Q: What does r2SCANh give for CuGaTeS [Cc]?
A: The enthalpy of formation is -0.54 eV atom⁻¹.

Q: What does r²SCAN give for orthorhombic perovskite NdVO₃?
A: The enthalpy of formation is -3.26 eV atom⁻¹.

Q: What does r²SCAN give for ZrTi₄N [C2/c]?
A: The enthalpy of formation is -0.68 eV atom⁻¹.

Q: What does HSE06+D3 give for CdIn₂Te₂Se₂ [C2]?
A: The enthalpy of formation is -0.54 eV atom⁻¹.

Task: estimate the r2SCAN+rVV10 result for Ag₂CdGeS₄ [Pna2₁].
Answer: enthalpy of formation -0.43 eV atom⁻¹

Q: What does optB86b-vdW give for LuSeBr [Pmmn]?
A: The enthalpy of formation is -1.84 eV atom⁻¹.

Q: What does r²SCAN give for Cu₂PSe₄ [I-42m]?
A: The enthalpy of formation is -0.18 eV atom⁻¹.

Q: What does r2SCAN+U give for LaMnSbO6 [P312]?
A: The enthalpy of formation is -2.44 eV atom⁻¹.

Task: estimate the r2SCAN+rVV10 result for Nb2InB [P63/mmc].
Answer: enthalpy of formation -0.48 eV atom⁻¹

Task: estimate the r²SCAN result for In₄AsP₃ [Amm2].
Answer: enthalpy of formation -0.38 eV atom⁻¹

Task: estimate the r2SCAN+rVV10 result for Nd₂Al₃Ge [Pmm2].
Answer: enthalpy of formation -0.66 eV atom⁻¹

Task: estimate the HSEsol result for Y₇In₈VTe₁₆ [R-3m].
Answer: enthalpy of formation -1.05 eV atom⁻¹